Relaxed structures from a DFT study of these cases:
- an O vacancy with added H near the interface of SiO2 on relaxed Si0.5Ge0.5(001)
- an O vacancy near the interface of SiO2 on relaxed Si0.5Ge0.5(001)

They can include metastable forms and reference structures, such as a clean host or a free molecule. Learned potentials proposed many of the starting structures, and made any amorphous part.

A periodic cell (Ge47H5O71Si89, charge +1), relaxed in r2SCAN:
212
Lattice="11.1006 0 0 0 11.1006 0 0.0499 0.6202 30.3851" pbc="T T T"
O 10.461 5.511 0.103
O 10.976 0.352 0.335
O 5.379 9.18 0.413
O 3.543 10.96 0.443
Ge 6.66 1.147 0.523
Ge 1.7 7.314 0.492
Si 4.711 4.781 0.709
Si 6.628 6.304 0.75
Si 0.978 1.468 0.808
Si 9.948 10.27 0.83
Si 9.527 4.439 0.893
Si 5.863 8.302 1.717
Si 2.729 0.318 1.827
Ge 5.647 2.922 1.914
Si 2.868 5.732 1.89
Ge 0.127 8.558 1.94
Si 8.248 0.155 2.06
Ge 10.982 3.031 2.107
Si 8.216 5.643 2.322
Ge 4.254 7.173 3.24
Ge 4.151 1.579 3.294
Si 1.472 4.368 3.311
Si 6.998 9.73 3.31
Si 1.558 9.888 3.308
Ge 9.755 7.162 3.357
Ge 9.618 1.562 3.467
Si 6.959 4.155 3.547
Ge 0.062 0.113 4.702
Si 2.809 2.978 4.711
Ge 0.056 5.703 4.726
Ge 5.536 5.663 4.742
Si 2.882 8.522 4.708
Ge 5.554 11.168 4.651
Si 8.394 8.509 4.772
Si 8.347 2.909 4.931
Ge 1.462 1.546 6.103
Si 4.141 4.316 6.146
Ge 1.49 7.109 6.099
Ge 7.024 7.057 6.115
Si 4.19 9.864 6.127
Si 9.757 9.867 6.137
Ge 6.959 1.44 6.16
Si 9.761 4.331 6.164
Ge 5.574 2.93 7.511
Ge 0.069 2.953 7.522
Si 2.795 5.676 7.52
Si 8.378 5.666 7.534
Ge 0.071 8.504 7.518
Ge 5.615 8.502 7.497
Si 2.821 11.222 7.503
Si 8.377 11.188 7.531
Ge 4.17 1.524 8.918
Ge 9.743 1.521 8.893
Si 1.46 4.311 8.918
Si 7.016 4.282 8.902
Ge 4.187 7.082 8.881
Ge 9.743 7.08 8.912
Si 7.021 9.841 8.911
Si 1.479 9.86 8.916
Si 8.393 2.926 10.282
Si 2.824 2.955 10.291
Ge 0.045 5.647 10.31
Ge 5.589 5.655 10.271
Si 2.844 8.482 10.293
Si 8.363 8.484 10.286
Ge 0.063 11.22 10.304
Ge 5.619 11.215 10.297
Si 9.726 9.839 11.647
Ge 7.05 1.534 11.701
Ge 1.485 1.558 11.701
Si 4.177 4.309 11.676
Si 9.732 4.272 11.69
Ge 1.496 7.04 11.693
Ge 7 7.066 11.672
Si 4.213 9.842 11.672
Ge 5.624 3 13.048
Si 8.348 5.631 13.037
Ge 0.023 8.457 12.998
Si 2.882 11.229 13.035
Ge 0.068 2.969 13.117
Si 2.837 5.615 13.131
Ge 5.585 8.464 13.089
Si 8.412 11.189 13.074
Si 1.447 9.85 14.287
Ge 4.291 1.544 14.431
Ge 9.757 6.968 14.398
Si 7.065 9.787 14.431
Ge 9.762 1.523 14.475
Si 6.965 4.383 14.497
Ge 4.169 7.054 14.529
Si 1.487 4.27 14.584
Si 2.682 8.485 15.748
Si 8.312 2.941 15.765
Si 8.439 8.404 15.779
Ge 0.148 11.191 15.796
Ge 5.733 11.181 15.807
Si 2.862 2.828 15.917
Ge 0.091 5.72 15.963
Ge 5.62 5.762 16.033
Si 10.233 9.385 16.949
Ge 3.791 10.215 16.899
Si 2.072 0.817 17.021
Si 7.118 1.499 17.148
Si 0.877 7.741 17.091
Ge 9.716 4.174 17.258
Si 4.201 4.257 17.281
Si 7.158 7.165 17.353
O 8.318 0.87 18.11
H 10.574 3.193 18.064
Si 5.532 2.664 18.397
O 3.213 5.059 18.385
O 6.471 8.261 18.41
H 4.015 9.844 18.359
O 9.834 9.822 18.496
O 1.925 0.729 18.686
Si 8.638 5.793 18.665
O 1.078 7.662 18.75
O 4.397 1.68 19.053
Si 8.926 10.953 19.206
O 0.725 5.2 19.447
O 9.744 6.749 19.407
Si 2.89 1.609 19.642
O 2.129 3.021 19.642
O 6.47 3.253 19.625
Si 2.218 4.605 19.59
Si 0.238 6.717 19.758
Si 6.596 9.006 19.832
O 7.643 10.217 19.886
O 9.842 0.639 20.303
O 7.784 5.363 20.276
O 5.159 9.554 20.352
H 7.621 6.277 20.657
Si 6.536 4.292 20.821
O 5.283 5.274 20.871
O 7.078 7.863 20.94
O 2.715 5.09 21.049
O 3.81 7.433 21.085
O 3.091 1.117 21.151
O 0.48 7.122 21.297
Si 3.977 5.91 21.581
Si 4.287 8.898 21.561
Si 10.372 11.366 21.797
O 3.02 9.76 22.001
O 9.798 9.874 22.027
O 0.867 11.316 22.065
O 6.819 3.537 22.197
Si 2.465 11.261 22.278
Si 6.773 7.923 22.558
O 5.357 8.674 22.783
O 9.754 1.285 22.871
Si 0.423 6.881 22.894
O 6.785 6.379 23.013
O 4.085 5.794 23.182
O 10.897 5.441 23.26
O 7.927 8.658 23.349
Si 9.463 9.103 23.395
O 1.867 7.049 23.586
O 10.528 7.934 23.578
O 2.994 0.611 23.734
Si 6.461 3.029 23.718
O 5.053 2.255 23.804
O 7.556 1.936 24.156
Si 9.171 1.957 24.212
O 9.615 3.482 24.2
Si 3.095 6.342 24.359
Si 10.008 4.983 24.535
Si 7.072 5.872 24.547
O 6.489 4.363 24.647
Si 3.987 1.435 24.721
O 8.669 5.872 24.726
O 9.528 10.044 24.66
O 2.647 5.086 25.244
O 3.841 7.425 25.288
O 3.093 2.526 25.491
O 9.677 1.283 25.59
O 6.401 6.945 25.553
O 4.705 11.587 25.834
O 10.848 5.077 25.897
Si 10.087 10.851 25.903
O 0.595 10.694 26.002
Si 3.123 3.933 26.265
Si 5.097 7.592 26.305
O 5.213 9.157 26.7
O 4.574 4.245 26.896
Si 4.48 10.56 27.09
O 9.433 10.242 27.249
O 2.883 10.334 27.241
Si 1.407 10.934 27.391
O 2.14 3.873 27.514
Si 10.601 5.049 27.491
O 1.341 1.407 27.685
O 4.901 6.733 27.66
O 9.1 5.568 27.816
O 10.795 3.538 28.079
Si 5.129 5.18 28.093
O 6.684 4.758 28.218
O 0.576 6.068 28.156
Si 1.166 2.876 28.302
O 4.998 11.129 28.531
Si 10.148 9.693 28.596
O 0.611 10.163 28.57
O 10.203 8.098 28.761
Si 7.961 5.412 28.953
Si 0.177 7.042 29.396
O 4.404 4.981 29.524
O 7.442 6.808 29.638
H 7.439 2.281 29.675
O 9.331 10.316 29.834
O 1.586 2.838 29.851
O 8.561 4.444 30.125
Si 5.056 11.253 30.175
H 2.779 8.936 30.356

A periodic cell (Ge47H5O71Si89, charge +1), relaxed in r2SCAN:
212
Lattice="11.1006 0 0 0 11.1006 0 0.0499 0.6202 30.3851" pbc="T T T"
O 10.452 5.535 0.123
O 10.97 0.362 0.333
O 5.377 9.19 0.41
O 3.54 10.967 0.443
Ge 6.653 1.157 0.522
Ge 1.697 7.325 0.495
Si 4.705 4.791 0.708
Si 6.624 6.312 0.749
Si 0.975 1.478 0.799
Si 9.942 10.279 0.82
Si 9.524 4.451 0.899
Si 5.858 8.31 1.713
Si 2.723 0.327 1.823
Ge 5.639 2.93 1.912
Si 2.862 5.74 1.89
Ge 0.118 8.567 1.936
Si 8.241 0.162 2.054
Ge 10.979 3.038 2.104
Si 8.206 5.65 2.327
Ge 4.247 7.182 3.239
Ge 4.142 1.587 3.292
Si 1.465 4.375 3.311
Si 6.991 9.738 3.307
Si 1.548 9.896 3.305
Ge 9.746 7.171 3.356
Ge 9.611 1.569 3.462
Si 6.948 4.162 3.548
Ge 5.544 11.174 4.648
Ge 0.051 0.119 4.7
Si 2.799 2.983 4.711
Ge 0.046 5.71 4.723
Ge 5.525 5.669 4.742
Si 2.871 8.528 4.704
Si 8.383 8.515 4.772
Si 8.337 2.914 4.927
Ge 1.45 1.551 6.101
Si 4.13 4.322 6.145
Ge 1.48 7.115 6.096
Ge 7.013 7.062 6.115
Si 4.178 9.87 6.123
Si 9.746 9.874 6.136
Ge 6.949 1.446 6.157
Si 9.75 4.337 6.16
Ge 5.563 2.934 7.51
Ge 0.055 2.957 7.518
Si 2.781 5.68 7.517
Si 8.366 5.669 7.532
Ge 0.059 8.508 7.516
Ge 5.6 8.506 7.494
Si 2.808 11.224 7.501
Si 8.364 11.194 7.529
Ge 4.156 1.527 8.914
Ge 9.729 1.527 8.892
Si 1.446 4.313 8.912
Si 7.004 4.285 8.902
Ge 4.171 7.086 8.88
Ge 9.731 7.085 8.91
Si 7.006 9.845 8.905
Si 1.466 9.863 8.915
Si 8.377 2.928 10.285
Si 2.807 2.956 10.286
Ge 0.03 5.647 10.306
Ge 5.575 5.66 10.268
Si 2.827 8.483 10.295
Si 8.346 8.49 10.28
Ge 0.048 11.223 10.301
Ge 5.602 11.214 10.294
Si 9.706 9.846 11.642
Ge 7.032 1.53 11.703
Ge 1.468 1.561 11.698
Si 4.162 4.31 11.666
Si 9.718 4.277 11.69
Ge 1.477 7.037 11.694
Ge 6.985 7.074 11.668
Si 4.199 9.841 11.672
Ge 5.602 3 13.041
Si 8.332 5.643 13.031
Ge 11.093 8.456 12.989
Si 2.865 11.227 13.03
Ge 0.051 2.969 13.115
Si 2.822 5.605 13.124
Ge 5.572 8.467 13.094
Si 8.395 11.188 13.081
Si 1.422 9.842 14.268
Ge 4.267 1.546 14.427
Ge 9.738 6.971 14.407
Si 7.046 9.788 14.448
Ge 9.735 1.535 14.476
Si 6.956 4.379 14.477
Ge 4.152 7.047 14.522
Si 1.47 4.271 14.579
Si 2.649 8.468 15.729
Si 8.312 2.981 15.77
Si 8.411 8.399 15.814
Ge 0.109 11.172 15.771
Ge 5.737 11.219 15.814
Si 2.836 2.82 15.914
Ge 0.076 5.716 15.954
Ge 5.592 5.726 16.025
Ge 3.754 10.228 16.84
Si 2.005 0.815 17.013
Si 10.221 9.376 16.963
Si 0.856 7.722 17.095
Si 7.122 1.555 17.17
Si 4.189 4.224 17.296
Ge 9.673 4.261 17.266
Si 7.189 7.051 17.353
H 10.53 3.24 18.029
H 5.463 8.702 18.016
O 8.365 0.923 18.078
H 4.016 9.765 18.291
O 3.202 5.073 18.356
O 6.287 8.341 18.422
Si 5.465 2.599 18.451
O 9.835 9.847 18.504
O 1.812 0.717 18.669
O 1.063 7.629 18.746
O 4.303 1.51 18.862
Si 8.584 5.732 18.857
Si 8.95 11.01 19.187
O 0.75 5.173 19.484
O 9.745 6.717 19.466
Si 2.856 1.55 19.593
O 2.196 3.009 19.619
Si 2.252 4.597 19.593
O 6.151 3.066 19.846
Si 0.239 6.687 19.78
O 7.613 10.301 19.813
Si 6.569 9.119 19.938
O 7.871 5.008 20.138
O 9.845 0.677 20.304
O 5.114 9.639 20.395
Si 6.587 4.273 20.813
O 5.394 5.358 20.861
O 7.079 7.951 20.915
O 2.806 5.075 21.027
O 3.107 1.05 21.09
O 3.835 7.45 21.071
O 0.534 7.121 21.3
Si 4.058 5.919 21.557
Si 4.275 8.903 21.608
Si 10.375 11.396 21.8
O 9.808 9.899 22.007
O 2.999 9.745 22.062
O 0.872 11.356 22.063
O 6.856 3.591 22.244
Si 2.47 11.268 22.274
Si 6.802 7.912 22.533
O 5.382 8.672 22.786
O 9.746 1.303 22.874
Si 0.46 6.896 22.898
O 6.799 6.392 23.028
O 4.119 5.806 23.164
O 10.934 5.46 23.274
O 7.955 8.658 23.321
Si 9.485 9.115 23.375
O 1.903 7.067 23.591
O 10.569 7.965 23.562
O 3.015 0.659 23.707
Si 6.483 3.072 23.739
O 5.072 2.295 23.827
O 7.568 1.97 24.193
Si 9.18 1.98 24.224
O 9.653 3.496 24.212
Si 3.135 6.347 24.344
Si 10.033 5.002 24.538
Si 7.099 5.896 24.557
O 9.54 10.058 24.64
Si 4.003 1.46 24.72
O 6.508 4.394 24.691
O 8.698 5.894 24.726
O 2.678 5.092 25.229
O 3.881 7.425 25.279
O 3.094 2.527 25.504
O 9.697 1.291 25.592
O 6.446 6.973 25.577
O 4.707 11.59 25.824
O 10.867 5.098 25.907
Si 10.097 10.855 25.89
O 0.605 10.695 25.997
Si 3.128 3.941 26.263
Si 5.125 7.602 26.307
O 5.222 9.167 26.71
O 4.574 4.244 26.91
Si 4.485 10.569 27.085
O 9.44 10.24 27.234
O 2.888 10.342 27.244
Si 1.412 10.941 27.387
O 2.131 3.888 27.504
Si 10.603 5.057 27.495
O 1.343 1.415 27.682
O 4.914 6.74 27.66
O 9.101 5.576 27.82
O 10.791 3.543 28.079
Si 5.131 5.187 28.095
O 6.684 4.758 28.232
O 0.575 6.068 28.179
Si 1.164 2.884 28.293
O 4.998 11.145 28.528
Si 10.15 9.701 28.586
O 0.613 10.171 28.566
O 10.203 8.107 28.762
Si 7.962 5.419 28.955
Si 0.171 7.052 29.405
O 4.399 4.994 29.526
O 7.442 6.815 29.642
H 7.434 2.296 29.677
O 1.585 2.847 29.845
O 9.33 10.329 29.822
O 8.564 4.452 30.13
Si 5.053 11.263 30.171
H 2.777 8.948 30.365

A periodic cell (Ge47H5O71Si89, charge +1), relaxed in r2SCAN:
212
Lattice="11.1006 0 0 0 11.1006 0 0.0499 0.6202 30.3851" pbc="T T T"
O 10.435 5.541 0.097
O 10.971 0.357 0.332
O 5.381 9.185 0.405
O 3.541 10.958 0.447
Ge 6.651 1.154 0.521
Ge 1.688 7.317 0.482
Si 4.703 4.792 0.708
Si 6.626 6.308 0.749
Si 0.978 1.472 0.798
Si 9.942 10.274 0.817
Si 9.526 4.452 0.892
Si 5.859 8.308 1.712
Si 2.723 0.321 1.826
Ge 5.637 2.928 1.911
Si 2.859 5.741 1.888
Ge 0.117 8.562 1.933
Si 8.241 0.159 2.052
Ge 10.984 3.04 2.097
Si 8.209 5.646 2.326
Ge 4.244 7.183 3.238
Ge 4.141 1.585 3.293
Si 1.466 4.375 3.312
Si 6.991 9.737 3.308
Si 1.546 9.892 3.306
Ge 9.746 7.169 3.357
Ge 9.612 1.571 3.458
Si 6.947 4.16 3.548
Ge 0.049 0.119 4.701
Si 2.799 2.983 4.713
Ge 0.046 5.709 4.727
Ge 5.524 5.67 4.742
Si 2.871 8.528 4.708
Ge 5.544 11.173 4.651
Si 8.383 8.514 4.773
Si 8.337 2.913 4.928
Ge 1.449 1.551 6.104
Si 4.129 4.322 6.149
Ge 1.479 7.114 6.102
Ge 7.012 7.063 6.117
Si 4.177 9.871 6.128
Si 9.743 9.873 6.139
Ge 6.948 1.446 6.161
Si 9.749 4.337 6.164
Ge 5.563 2.934 7.515
Ge 0.055 2.957 7.525
Si 2.781 5.68 7.524
Si 8.365 5.671 7.537
Ge 0.057 8.509 7.521
Ge 5.601 8.507 7.5
Si 2.807 11.227 7.506
Si 8.361 11.192 7.535
Ge 4.155 1.53 8.923
Ge 9.728 1.525 8.896
Si 1.445 4.316 8.923
Si 7.003 4.286 8.907
Ge 4.173 7.087 8.885
Ge 9.729 7.087 8.919
Si 7.002 9.847 8.919
Si 1.464 9.866 8.921
Si 8.376 2.925 10.289
Si 2.808 2.961 10.299
Ge 0.027 5.648 10.319
Ge 5.576 5.66 10.276
Si 2.827 8.485 10.297
Si 8.346 8.492 10.294
Ge 0.046 11.225 10.309
Ge 5.597 11.219 10.31
Ge 7.03 1.539 11.714
Ge 1.465 1.564 11.709
Si 4.165 4.314 11.682
Si 9.714 4.269 11.699
Ge 1.48 7.045 11.698
Ge 6.986 7.071 11.681
Si 4.188 9.843 11.685
Si 9.705 9.852 11.657
Si 8.328 5.627 13.044
Ge 11.1 8.462 12.999
Si 2.853 11.231 13.047
Ge 0.049 2.968 13.133
Ge 5.606 3.007 13.062
Si 2.824 5.618 13.135
Ge 5.569 8.468 13.1
Si 8.39 11.197 13.095
Si 1.404 9.857 14.301
Ge 4.271 1.541 14.435
Ge 9.744 6.965 14.398
Ge 9.729 1.54 14.505
Si 6.946 4.391 14.517
Ge 4.155 7.054 14.538
Si 7.043 9.789 14.451
Si 1.48 4.272 14.586
Si 2.675 8.504 15.739
Si 8.299 2.979 15.808
Si 8.406 8.373 15.786
Ge 0.096 11.191 15.83
Ge 5.719 11.197 15.825
Si 2.843 2.819 15.917
Ge 0.091 5.728 15.959
Ge 5.599 5.764 16.059
Ge 3.768 10.23 16.908
Si 2.03 0.814 17.022
Si 10.191 9.351 16.954
Si 0.883 7.748 17.073
Si 7.124 1.5 17.176
Si 4.197 4.226 17.286
Ge 9.697 4.267 17.286
Si 7.114 7.189 17.408
O 8.384 0.804 18.029
H 10.528 3.267 18.101
Si 5.497 2.616 18.45
O 3.17 5.025 18.362
O 6.435 8.353 18.389
H 3.966 9.839 18.364
O 9.697 9.627 18.557
O 1.831 0.717 18.682
Si 8.492 5.736 18.779
O 1.112 7.698 18.75
O 4.298 1.612 18.948
Si 8.89 10.915 19.199
H 9.552 7.857 19.279
O 9.772 6.899 19.427
O 0.724 5.225 19.506
Si 2.83 1.576 19.624
Si 2.224 4.578 19.602
O 2.081 3.001 19.656
O 6.282 3.136 19.776
Si 0.367 6.758 19.81
Si 6.527 9.071 19.838
O 7.547 10.319 19.881
O 7.917 5.111 20.178
O 9.871 0.576 20.252
O 5.077 9.59 20.348
Si 6.623 4.316 20.809
O 5.382 5.347 20.848
O 7.076 7.964 20.905
O 2.789 5.067 21.026
O 3.076 1.08 21.122
O 3.795 7.432 21.095
O 0.532 7.186 21.332
Si 4.051 5.906 21.558
Si 4.267 8.898 21.582
Si 10.369 11.345 21.773
O 2.992 9.745 22.045
O 9.817 9.841 21.998
O 0.857 11.33 22.08
O 6.866 3.603 22.229
Si 2.46 11.259 22.286
Si 6.79 7.929 22.509
O 9.695 1.261 22.813
O 5.368 8.68 22.771
Si 0.476 6.923 22.943
O 6.778 6.404 23.013
O 4.108 5.772 23.164
O 10.966 5.474 23.267
O 7.946 8.643 23.333
Si 9.47 9.105 23.389
O 1.925 7.094 23.606
O 10.568 7.968 23.611
O 3.011 0.644 23.721
Si 6.481 3.079 23.723
O 5.077 2.287 23.806
O 9.689 3.48 24.108
O 7.574 1.988 24.184
Si 9.185 1.973 24.17
Si 3.151 6.346 24.35
Si 10.039 4.978 24.505
Si 7.098 5.9 24.533
O 9.522 10.075 24.633
Si 4.009 1.461 24.712
O 6.493 4.401 24.673
O 8.701 5.864 24.678
O 2.663 5.107 25.24
O 3.916 7.417 25.272
O 9.728 1.31 25.543
O 3.106 2.543 25.485
O 6.477 6.973 25.577
O 4.715 11.602 25.825
O 10.843 5.047 25.891
Si 10.104 10.873 25.874
O 0.61 10.69 25.978
Si 3.126 3.948 26.261
Si 5.155 7.605 26.305
O 5.24 9.173 26.7
O 4.57 4.26 26.906
Si 4.493 10.571 27.078
O 2.895 10.335 27.223
O 9.446 10.278 27.226
Si 1.419 10.935 27.369
O 2.13 3.882 27.501
Si 10.591 5.035 27.484
O 1.35 1.409 27.662
O 4.939 6.749 27.66
O 9.09 5.556 27.811
O 10.791 3.528 28.081
Si 5.133 5.193 28.096
O 6.678 4.743 28.24
O 0.56 6.062 28.152
Si 1.167 2.873 28.288
O 4.994 11.141 28.527
Si 10.154 9.711 28.571
O 0.62 10.171 28.551
O 10.203 8.113 28.726
Si 7.959 5.406 28.956
Si 0.161 7.051 29.378
O 4.39 5.007 29.522
O 7.443 6.805 29.64
H 7.431 2.29 29.674
O 1.592 2.829 29.838
O 9.337 10.325 29.815
O 8.564 4.442 30.13
Si 5.052 11.258 30.17
H 2.77 8.939 30.353

A periodic cell (Ge47H5O71Si89, charge +1), relaxed in r2SCAN:
212
Lattice="11.1006 0 0 0 11.1006 0 0.0499 0.6202 30.3851" pbc="T T T"
O 10.47 5.515 0.114
O 10.978 0.357 0.336
O 5.384 9.19 0.404
O 3.544 10.967 0.446
Ge 6.66 1.158 0.523
Ge 1.707 7.326 0.505
Si 4.715 4.793 0.716
Si 0.98 1.474 0.806
Si 6.63 6.318 0.756
Si 9.949 10.278 0.832
Si 9.528 4.447 0.897
Si 5.861 8.316 1.716
Si 2.73 0.327 1.83
Ge 5.647 2.931 1.917
Si 2.871 5.741 1.898
Ge 0.126 8.567 1.946
Si 8.247 0.164 2.059
Ge 10.983 3.036 2.106
Si 8.216 5.652 2.326
Ge 4.255 7.185 3.244
Ge 4.15 1.587 3.297
Si 1.47 4.375 3.313
Si 6.996 9.74 3.311
Si 1.557 9.897 3.311
Ge 9.754 7.17 3.362
Ge 9.618 1.569 3.469
Si 6.959 4.163 3.55
Ge 0.06 0.12 4.706
Si 2.807 2.985 4.713
Ge 0.056 5.71 4.73
Ge 5.537 5.672 4.744
Si 2.881 8.53 4.711
Ge 5.553 11.176 4.654
Si 8.391 8.517 4.774
Si 8.347 2.916 4.933
Ge 1.46 1.553 6.105
Si 4.139 4.324 6.147
Ge 1.489 7.116 6.102
Ge 7.023 7.064 6.118
Si 4.188 9.872 6.13
Si 9.754 9.874 6.139
Ge 6.958 1.448 6.162
Si 9.759 4.337 6.167
Ge 5.572 2.937 7.513
Ge 0.066 2.958 7.525
Si 2.793 5.682 7.522
Si 8.376 5.672 7.537
Ge 0.068 8.51 7.52
Ge 5.612 8.507 7.499
Si 2.818 11.228 7.506
Si 8.374 11.194 7.533
Ge 4.167 1.531 8.919
Ge 9.74 1.527 8.896
Si 1.458 4.316 8.919
Si 7.013 4.289 8.904
Ge 4.185 7.088 8.883
Ge 9.741 7.086 8.915
Si 7.018 9.846 8.912
Si 1.476 9.867 8.918
Si 8.389 2.931 10.284
Si 2.82 2.96 10.294
Ge 0.042 5.651 10.312
Ge 5.585 5.661 10.275
Si 2.84 8.488 10.295
Si 8.359 8.489 10.289
Ge 0.059 11.225 10.307
Ge 5.615 11.219 10.297
Ge 7.045 1.537 11.701
Ge 1.48 1.564 11.703
Si 4.173 4.314 11.679
Si 9.728 4.277 11.692
Ge 1.493 7.044 11.693
Ge 6.997 7.07 11.677
Si 4.21 9.847 11.673
Si 9.721 9.845 11.651
Ge 5.62 3.001 13.048
Si 8.344 5.633 13.041
Ge 11.117 8.458 12.996
Si 2.877 11.232 13.035
Ge 0.064 2.974 13.119
Si 2.831 5.618 13.133
Ge 5.582 8.471 13.091
Si 8.405 11.195 13.078
Si 1.441 9.849 14.283
Ge 4.281 1.549 14.432
Ge 9.756 6.97 14.402
Si 7.059 9.795 14.438
Ge 9.755 1.532 14.477
Si 6.965 4.375 14.498
Ge 4.167 7.057 14.527
Si 1.477 4.279 14.588
Si 2.675 8.483 15.745
Si 8.321 2.952 15.781
Si 8.434 8.405 15.78
Ge 0.136 11.191 15.787
Ge 5.724 11.192 15.812
Si 2.851 2.834 15.918
Ge 0.075 5.715 15.975
Ge 5.621 5.759 16.022
Si 10.232 9.383 16.946
Ge 3.773 10.223 16.891
Si 2.05 0.821 17.016
Si 0.872 7.736 17.092
Si 7.105 1.518 17.151
Ge 9.697 4.2 17.293
Si 4.195 4.268 17.276
Si 7.186 7.124 17.339
H 10.569 3.188 18.049
O 8.266 0.848 18.139
Si 5.513 2.672 18.4
O 3.207 5.081 18.374
O 6.448 8.238 18.384
H 3.985 9.845 18.352
O 9.842 9.834 18.495
O 1.889 0.731 18.684
Si 8.595 5.769 18.762
O 1.077 7.661 18.752
O 4.369 1.637 18.961
Si 8.926 10.948 19.21
O 0.722 5.198 19.449
O 9.74 6.761 19.418
Si 2.889 1.608 19.609
O 2.147 3.028 19.623
Si 2.219 4.613 19.579
O 6.367 3.217 19.692
Si 0.229 6.716 19.756
Si 6.557 9.029 19.756
O 7.67 10.153 19.915
O 7.749 5.382 20.202
O 9.821 0.651 20.31
O 5.157 9.555 20.348
H 7.306 6.86 20.621
Si 6.575 4.358 20.786
O 5.302 5.336 20.877
O 7.006 7.799 20.915
O 2.722 5.089 21.04
O 3.143 1.133 21.119
O 3.784 7.45 21.088
O 0.494 7.113 21.298
Si 4.255 8.913 21.549
Si 3.975 5.919 21.572
Si 10.398 11.401 21.79
O 3.007 9.794 21.988
O 9.91 9.881 22.024
O 0.895 11.42 22.033
O 6.845 3.63 22.198
Si 2.487 11.314 22.257
Si 6.742 7.937 22.612
O 5.346 8.708 22.764
O 9.75 1.28 22.881
Si 0.424 6.865 22.891
O 6.783 6.415 23.06
O 4.076 5.817 23.176
O 7.935 8.745 23.223
O 10.921 5.419 23.267
Si 9.495 9.112 23.366
O 1.857 7.071 23.602
O 10.489 7.89 23.564
O 3.018 0.644 23.716
Si 6.468 3.076 23.689
O 5.06 2.297 23.781
O 7.551 1.971 24.127
Si 9.161 1.96 24.216
O 9.646 3.471 24.241
Si 3.095 6.362 24.36
Si 10.027 4.981 24.546
Si 7.085 5.879 24.587
Si 4.008 1.47 24.708
O 6.485 4.381 24.668
O 8.682 5.868 24.729
O 9.515 10.006 24.663
O 2.652 5.111 25.252
O 3.864 7.442 25.276
O 3.107 2.551 25.484
O 9.631 1.255 25.591
O 6.427 6.974 25.58
O 4.72 11.613 25.82
O 10.863 5.105 25.907
Si 10.067 10.832 25.901
O 0.578 10.698 25.988
Si 3.127 3.951 26.268
Si 5.102 7.614 26.314
O 5.213 9.182 26.696
O 4.574 4.266 26.904
Si 4.48 10.589 27.078
O 9.425 10.22 27.249
O 2.88 10.365 27.21
Si 1.398 10.948 27.372
O 2.139 3.88 27.512
Si 10.608 5.069 27.5
O 1.32 1.421 27.663
O 4.895 6.754 27.664
O 9.106 5.59 27.819
O 10.793 3.554 28.081
Si 5.131 5.201 28.1
O 6.688 4.785 28.213
O 0.587 6.078 28.17
Si 1.161 2.884 28.297
O 4.987 11.148 28.526
Si 10.152 9.695 28.6
O 0.613 10.171 28.554
O 10.211 8.102 28.778
Si 7.965 5.433 28.955
Si 0.188 7.049 29.412
O 4.408 4.997 29.529
O 7.444 6.827 29.642
H 7.438 2.294 29.675
O 1.588 2.834 29.843
O 9.336 10.328 29.832
O 8.561 4.459 30.124
Si 5.055 11.265 30.173
H 2.782 8.948 30.364
